DFT results

## GaPd2Ba [Pnma, #62], (101) surface
r2SCAN+rVV10 results
electron work function: 2.22 eV